Computed values

We ran Boltzmann equation in PET-OMat, on a structure that the potential relaxed and DFT didn't on La2Y2OsBr4 (C2/c, no. 15) (temperature: 300) and found that its off-diagonal fraction κ_OD/κ_L at 300 K (phonon Boltzmann transport, MLFF) is 31 %, its MLIP-BTE ratio of four-phonon to total scattering for heat-conducting modes at T = 300 K is 14 % and its phonon mean free path at 50% cumulative lattice thermal conductivity at 300 K (BTE, machine-learning potential) is 5.9 nm. We ran Boltzmann equation in PET-MAD, on a structure that the potential relaxed and DFT didn't on Ba3TeO6 (barium orthotellurate) (P2_1/c, no. 14) (temperature: 300) and found that its off-diagonal fraction κ_OD/κ_L at 300 K (phonon Boltzmann transport, MLFF) is 46 %, its MLIP-BTE ratio of four-phonon to total scattering for heat-conducting modes at T = 300 K is 10 % and its phonon mean free path at 50% cumulative lattice thermal conductivity at 300 K (BTE, machine-learning potential) is 2.2 nm. We ran Boltzmann equation in PET-MAD, on a structure that the potential relaxed and DFT didn't on AgLa2SCl5 (Pm, no. 6) (temperature: 300) and found that its off-diagonal fraction κ_OD/κ_L at 300 K (phonon Boltzmann transport, MLFF) is 26 %, its MLIP-BTE ratio of four-phonon to total scattering for heat-conducting modes at T = 300 K is 13 % and its phonon mean free path at 50% cumulative lattice thermal conductivity at 300 K (BTE, machine-learning potential) is 7.4 nm. We ran Boltzmann equation in PET-MAD, on a structure that the potential relaxed and DFT didn't on KTlSe2 (I4/mcm, no. 140) (temperature: 300) and found that its off-diagonal fraction κ_OD/κ_L at 300 K (phonon Boltzmann transport, MLFF) is 5 %, its MLIP-BTE ratio of four-phonon to total scattering for heat-conducting modes at T = 300 K is 14 % and its phonon mean free path at 50% cumulative lattice thermal conductivity at 300 K (BTE, machine-learning potential) is 21.8 nm. When HgCd2Te2I2 (I2_12_12_1, no. 24) (temperature: 300) is calculated with Boltzmann equation in PET-MAD, on a structure that the potential relaxed and DFT didn't, the off-diagonal fraction κ_OD/κ_L at 300 K (phonon Boltzmann transport, MLFF) is 28 %, the MLIP-BTE ratio of four-phonon to total scattering for heat-conducting modes at T = 300 K is 19 % and the phonon mean free path at 50% cumulative lattice thermal conductivity at 300 K (BTE, machine-learning potential) is 13.4 nm. When witherite (barium carbonate) (temperature: 300) is calculated with Boltzmann equation in PET-MAD, on a structure that the potential relaxed and DFT didn't, the off-diagonal fraction κ_OD/κ_L at 300 K (phonon Boltzmann transport, MLFF) is 10 %, the MLIP-BTE ratio of four-phonon to total scattering for heat-conducting modes at T = 300 K is 20 % and the phonon mean free path at 50% cumulative lattice thermal conductivity at 300 K (BTE, machine-learning potential) is 10.0 nm. When CaPdF4 (I4/mcm) (temperature: 300) is calculated with Boltzmann equation in PET-MAD, on a structure that the potential relaxed and DFT didn't, the off-diagonal fraction κ_OD/κ_L at 300 K (phonon Boltzmann transport, MLFF) is 7 %, the MLIP-BTE ratio of four-phonon to total scattering for heat-conducting modes at T = 300 K is 6 % and the phonon mean free path at 50% cumulative lattice thermal conductivity at 300 K (BTE, machine-learning potential) is 21.9 nm. We ran Boltzmann equation in PET-MAD, on a structure that the potential relaxed and DFT didn't on BiSbO3 (Pna21) (temperature: 300) and found that its off-diagonal fraction κ_OD/κ_L at 300 K (phonon Boltzmann transport, MLFF) is 25 %, its MLIP-BTE ratio of four-phonon to total scattering for heat-conducting modes at T = 300 K is 9 % and its phonon mean free path at 50% cumulative lattice thermal conductivity at 300 K (BTE, machine-learning potential) is 9.1 nm. We ran Boltzmann equation in PET-MAD, on a structure that the potential relaxed and DFT didn't on SrZnF4 (I41/a) (temperature: 300) and found that its off-diagonal fraction κ_OD/κ_L at 300 K (phonon Boltzmann transport, MLFF) is 34 %, its MLIP-BTE ratio of four-phonon to total scattering for heat-conducting modes at T = 300 K is 19 % and its phonon mean free path at 50% cumulative lattice thermal conductivity at 300 K (BTE, machine-learning potential) is 2.7 nm. We ran Boltzmann equation in PET-MAD, on a structure that the potential relaxed and DFT didn't on Sr6PbSI12 (R-3, no. 148) (temperature: 300) and found that its off-diagonal fraction κ_OD/κ_L at 300 K (phonon Boltzmann transport, MLFF) is 20 %, its MLIP-BTE ratio of four-phonon to total scattering for heat-conducting modes at T = 300 K is 17 % and its phonon mean free path at 50% cumulative lattice thermal conductivity at 300 K (BTE, machine-learning potential) is 29.1 nm. When ordered K0.5Na0.5BeP (P-3m1, no. 164) (temperature: 300) is calculated with Boltzmann equation in PET-MAD, on a structure that the potential relaxed and DFT didn't, the off-diagonal fraction κ_OD/κ_L at 300 K (phonon Boltzmann transport, MLFF) is 0.0 %, the MLIP-BTE ratio of four-phonon to total scattering for heat-conducting modes at T = 300 K is 16 % and the phonon mean free path at 50% cumulative lattice thermal conductivity at 300 K (BTE, machine-learning potential) is 21.4 nm. When Hf2N2Te (P6_3/mmc, no. 194) (temperature: 300) is calculated with Boltzmann equation in PET-MAD, on a structure that the potential relaxed and DFT didn't, the off-diagonal fraction κ_OD/κ_L at 300 K (phonon Boltzmann transport, MLFF) is 1 %, the MLIP-BTE ratio of four-phonon to total scattering for heat-conducting modes at T = 300 K is 9 % and the phonon mean free path at 50% cumulative lattice thermal conductivity at 300 K (BTE, machine-learning potential) is 23.5 nm. We ran Boltzmann equation in PET-MAD, on a structure that the potential relaxed and DFT didn't on NaLaS2 (sodium lanthanum disulfide) (I4_1/amd, no. 141) (temperature: 300) and found that its off-diagonal fraction κ_OD/κ_L at 300 K (phonon Boltzmann transport, MLFF) is 4 %, its MLIP-BTE ratio of four-phonon to total scattering for heat-conducting modes at T = 300 K is 18 % and its phonon mean free path at 50% cumulative lattice thermal conductivity at 300 K (BTE, machine-learning potential) is 76.3 nm. When K3AsO3 (P2_13, no. 198) (temperature: 300) is calculated with Boltzmann equation in PET-MAD, on a structure that the potential relaxed and DFT didn't, the off-diagonal fraction κ_OD/κ_L at 300 K (phonon Boltzmann transport, MLFF) is 43 %, the MLIP-BTE ratio of four-phonon to total scattering for heat-conducting modes at T = 300 K is 17 % and the phonon mean free path at 50% cumulative lattice thermal conductivity at 300 K (BTE, machine-learning potential) is 8.3 nm. We ran Boltzmann equation in PET-OMAD, on a structure that the potential relaxed and DFT didn't on Sr2AgReO6 (P2_1/c, no. 14) (temperature: 300) and found that its off-diagonal fraction κ_OD/κ_L at 300 K (phonon Boltzmann transport, MLFF) is 23 %, its MLIP-BTE ratio of four-phonon to total scattering for heat-conducting modes at T = 300 K is 10 % and its phonon mean free path at 50% cumulative lattice thermal conductivity at 300 K (BTE, machine-learning potential) is 10.0 nm. We ran Boltzmann equation in PET-MAD, on a structure that the potential relaxed and DFT didn't on RePCl (P21/c) (temperature: 300) and found that its off-diagonal fraction κ_OD/κ_L at 300 K (phonon Boltzmann transport, MLFF) is 1 %, its MLIP-BTE ratio of four-phonon to total scattering for heat-conducting modes at T = 300 K is 4 % and its phonon mean free path at 50% cumulative lattice thermal conductivity at 300 K (BTE, machine-learning potential) is 54.1 nm. When La2O2Te (lanthanum oxytelluride) (I4/mmm, no. 139) (temperature: 300) is calculated with Boltzmann equation in PET-MAD, on a structure that the potential relaxed and DFT didn't, the off-diagonal fraction κ_OD/κ_L at 300 K (phonon Boltzmann transport, MLFF) is 1 %, the MLIP-BTE ratio of four-phonon to total scattering for heat-conducting modes at T = 300 K is 11 % and the phonon mean free path at 50% cumulative lattice thermal conductivity at 300 K (BTE, machine-learning potential) is 35.0 nm. When La2HgS2Br4 (P-1, no. 2) (temperature: 300) is calculated with Boltzmann equation in PET-MAD, on a structure that the potential relaxed and DFT didn't, the off-diagonal fraction κ_OD/κ_L at 300 K (phonon Boltzmann transport, MLFF) is 17 %, the MLIP-BTE ratio of four-phonon to total scattering for heat-conducting modes at T = 300 K is 9 % and the phonon mean free path at 50% cumulative lattice thermal conductivity at 300 K (BTE, machine-learning potential) is 8.8 nm. We ran Boltzmann equation in PET-MAD, on a structure that the potential relaxed and DFT didn't on KSrBiO3 (P3, no. 143) (temperature: 300) and found that its off-diagonal fraction κ_OD/κ_L at 300 K (phonon Boltzmann transport, MLFF) is 23 %, its MLIP-BTE ratio of four-phonon to total scattering for heat-conducting modes at T = 300 K is 10 % and its phonon mean free path at 50% cumulative lattice thermal conductivity at 300 K (BTE, machine-learning potential) is 11.4 nm. When PbAs2O6 (P-31m) (temperature: 300) is calculated with Boltzmann equation in PET-MAD, on a structure that the potential relaxed and DFT didn't, the off-diagonal fraction κ_OD/κ_L at 300 K (phonon Boltzmann transport, MLFF) is 4 %, the MLIP-BTE ratio of four-phonon to total scattering for heat-conducting modes at T = 300 K is 5 % and the phonon mean free path at 50% cumulative lattice thermal conductivity at 300 K (BTE, machine-learning potential) is 14.5 nm. We ran Boltzmann equation in PET-MAD, on a structure that the potential relaxed and DFT didn't on NaTaS2 (P-6m2, no. 187) (temperature: 300) and found that its off-diagonal fraction κ_OD/κ_L at 300 K (phonon Boltzmann transport, MLFF) is 0.0 %, its MLIP-BTE ratio of four-phonon to total scattering for heat-conducting modes at T = 300 K is 17 % and its phonon mean free path at 50% cumulative lattice thermal conductivity at 300 K (BTE, machine-learning potential) is 60.4 nm. When CaI2 (calcium diiodide) (Pbca, no. 61) (temperature: 300) is calculated with Boltzmann equation in PET-MAD, on a structure that the potential relaxed and DFT didn't, the off-diagonal fraction κ_OD/κ_L at 300 K (phonon Boltzmann transport, MLFF) is 26 %, the MLIP-BTE ratio of four-phonon to total scattering for heat-conducting modes at T = 300 K is 20 % and the phonon mean free path at 50% cumulative lattice thermal conductivity at 300 K (BTE, machine-learning potential) is 9.4 nm. When CuZn3RhO5 (P3m1, no. 156) (temperature: 300) is calculated with Boltzmann equation in PET-MAD, on a structure that the potential relaxed and DFT didn't, the off-diagonal fraction κ_OD/κ_L at 300 K (phonon Boltzmann transport, MLFF) is 1 %, the MLIP-BTE ratio of four-phonon to total scattering for heat-conducting modes at T = 300 K is 9 % and the phonon mean free path at 50% cumulative lattice thermal conductivity at 300 K (BTE, machine-learning potential) is 59.3 nm. When GaGeBO4 (Pnma, no. 62) (temperature: 300) is calculated with Boltzmann equation in PET-MAD, on a structure that the potential relaxed and DFT didn't, the off-diagonal fraction κ_OD/κ_L at 300 K (phonon Boltzmann transport, MLFF) is 6 %, the MLIP-BTE ratio of four-phonon to total scattering for heat-conducting modes at T = 300 K is 4 % and the phonon mean free path at 50% cumulative lattice thermal conductivity at 300 K (BTE, machine-learning potential) is 39.5 nm. When Cs2CuP (Cmcm, no. 63) (temperature: 300) is calculated with Boltzmann equation in PET-OMat, on a structure that the potential relaxed and DFT didn't, the off-diagonal fraction κ_OD/κ_L at 300 K (phonon Boltzmann transport, MLFF) is 24 %, the MLIP-BTE ratio of four-phonon to total scattering for heat-conducting modes at T = 300 K is 18 % and the phonon mean free path at 50% cumulative lattice thermal conductivity at 300 K (BTE, machine-learning potential) is 3.5 nm.